First-principles data

At the DFT (PBEsol) level, Ga substituting for In (site 1 of 2) in Au13In3 in P-6m2 (1 in 6) (remark: doubtful) shows an energy of substitution of 0.23 eV. According to r2SCAN meta-GGA, a neutral iridium-on-magnesium antisite defect in Ir2FeMg in Fm-3m (vs. pure elements, 32 atoms/cell) has an E_form of 1.65 eV.